r2SCAN+rVV10 gives the (0001) surface of CsAlMo2O8 (P-3m1) a semi-local DFT ionization potential (IP) of 6.19 eV and an electron affinity Eea calculated with a semilocal XC functional of 1.83 eV.